First-principles data

Task: estimate the HSE06 result for Ca on Al's site next to a vacancy of Al in alpha-Al2O3 (space group R-3c) (remark: Ca_Al–v_Al(+2) can rearrange into a lower defect; the host may rearrange around Ca_Al–v_Al(+2); Ca_Al–v_Al can rearrange into a lower defect; v_Al(+2) can rearrange into a lower defect; the host may rearrange around v_Al(+2); v_Al can rearrange into a lower defect).
Answer: binding energy (positive if they attract) (Ca_Al(0) + v_Al(+2) → Ca_Al–v_Al(+2)) 1.42 eV

Q: What does HSE06 give for Si incorporated on the B sublattice in Na2KBO3 (space group Pmmn)?
A: The transition level above valence band (+1/0) is 2.44 eV, the transition level below conduction band (+1/0) is 2.24 eV, the transition level above valence band (0/-1) is 3.93 eV and the transition level below conduction band (0/-1) is 0.75 eV.

Q: What does r2SCAN give for CoFeAs (space group P-62m)?
A: The nearest neighbours (Co–As) is 2.28 Å and the nearest neighbours (Fe–As) is 2.43 Å.

Task: estimate the HSE06 result for the complex formed by C incorporated on the P sublattice and C incorporated on the P sublattice in ZB InP (remark: shallow levels aren't counted).
Answer: highest stable charge 2 e and lowest stable charge -2 e

Q: What does r2SCAN+rVV10 with HSE06 band edges give for a Se-on-S antisite defect in GeSeS (space group P2_1/c) (under the most favorable growth conditions for the defect)?
A: The formation energy with Fermi level at valence band top (charge +1) is -0.14 eV and the formation energy with Fermi level at valence band top (charge 0) is 0.02 eV.

Task: estimate the r2SCAN result for Ag2Yb (101) (space group I4/mmm) (half a layer of Ag termination above Yb and, on the other side, half a layer of Ag termination above Ag).
Answer: mean surface energy 1.08 J/m² and mean tensile surface stress averaged over directions 0.3 N/m

Task: estimate the r2SCAN result for L21 InMnPd2 (110) (InMnPd2 termination above InMnPd2).
Answer: moment within spheres of topmost atoms (Mn) 4.36 μB

Q: What does r2SCAN+U give for SrV6O11 (space group Cmcm)?
A: The calculated whole band gap of the insulating spin is 1.25 eV.

Task: estimate the HSE06 result for the complex formed by N incorporated on the O sublattice and the H interstitial in m-ZrO2 (remark: N_O–H_i(+6) may not be converged).
Answer: net spin moment (charge +6) 0 μB

Q: What does r2SCAN give for antifluorite Li2O (110) (Li2O termination above Li2O, from the bulk band edges)?
A: The electron affinity is -0.6 eV.

Task: estimate the r2SCAN result for RuBa3O7 (101) (space group P4/mbm) (BaO termination above O).
Answer: outer atoms move out from slab middle (O) 0.33 Å and outer atoms move out from slab middle (Ba) -0.12 Å

Task: estimate the r2SCAN result for the (100) surface of ZrSb2 (space group Pnnm) (ending in Sb over Zr).
Answer: work function 4.2 eV

Task: estimate the HSE06 result for F incorporated on the O sublattice in Nb9O25P (space group I-4) (on the 8g position, fractional coordinates 0.18, 0.78, 0.02) (remark: By its imaginary polar vibration the perfect crystal would distort at 0 K, and these numbers are for the undistorted form).
Answer: transition level above valence band (+1/0) 3.69 eV and transition level below conduction band (+1/0) 0.00 eV

Q: What does r2SCAN with HSE06 band edges give for Ga on Si's site in zinc-blende GeSi (space group F-43m) (in the growth that favours it most)?
A: The formation energy with Fermi level in mid gap is 0.00 eV.

Q: What does r2SCAN+U give for the (010) surface of Sc2V2O7 (space group P-1) (ending in O over O, Sc, V, O and O, from the bulk band edges)?
A: The electron affinity is 3.9 eV.

Q: What does r2SCAN give for AlScN2 (space group Pmc2_1)?
A: The nearest neighbours (Al–N) is 1.87 Å and the nearest neighbours (Sc–N) is 2.05 Å.

Q: What does r2SCAN give for the (001) surface of CaNiGa2 (space group Cmcm) (ending in Ga over CaNi)?
A: The tensile surface stress averaged over directions is 0.3 N/m.

Q: What does r2SCAN give for SnCrO4 (001) (space group P2_1/c) (O termination above O and CrSn)?
A: The outer atoms move out from slab middle (O) is -0.08 Å.

Task: estimate the r2SCAN with HSE06 band edges result for Sb on W's site in triclinic WO3 (space group P-1) (site 2i at 0.25 0.53 0.72).
Answer: emission width at 300 K (electron capture at charge 0) 0.65 eV

Task: estimate the HSE06 result for WLuO4Cl (010) (space group P-1) (Cl termination above O, from the bulk band edges).
Answer: ionization energy 9.1 eV

Task: estimate the HSE06 result for O on P's site in Be2Ge2As3P (space group C2).
Answer: transition level above valence band (+1/0) 0.08 eV, transition level below conduction band (+1/0) 1.24 eV, transition level above valence band (0/-1) 0.76 eV, transition level below conduction band (0/-1) 0.56 eV, transition level above valence band (-1/-2) 1.18 eV and transition level below conduction band (-1/-2) 0.15 eV

Q: What does r2SCAN give for AuPdAgF6 (110) (space group P4_2nm) (F termination above 2 F, from the bulk band edges)?
A: The electron affinity is 6.7 eV.

Task: estimate the r2SCAN+rVV10 result for Sn2BaAs2 (space group R-3m).
Answer: layer electron affinity 3.61 eV, layer thickness between outermost nuclei 7.12 Å, layer strain when freed -2.3 %, layer spacing in the crystal 9.17 Å and shortest contact between layers 3.35 Å

Task: estimate the r2SCAN+rVV10 with HSE06 band edges result for the Mo self-interstitial in 3R-MoTe2 (space group R3m) (remark: further charges may be stable).
Answer: transition level above valence band (+2/+1) 0.36 eV, transition level below conduction band (+2/+1) 0.88 eV, transition level above valence band (+1/0) 1.18 eV and transition level below conduction band (+1/0) 0.06 eV